[Meep, on PBEsol] Cu₃PdLa₄ (Pmm2), gap: HSE06, wavelength: 365, period: 100, width: 30, height: 150: wire-grid extinction ratio at 365 nm = 24.7 dB, wire-grid transmittance at 365 nm = 65 %
[r2SCAN, with a whole hole] RbH3P2O6 (P-1), element: P, hole: whole: first inflection of the P K edge with a whole hole = 2149.8 eV, first peak of the P K edge with a whole hole = 2150.5 eV, cross-section at the first peak of the P K edge with a whole hole = 0.560 Mb, tallest peak of the P K edge with a whole hole = 2150.5 eV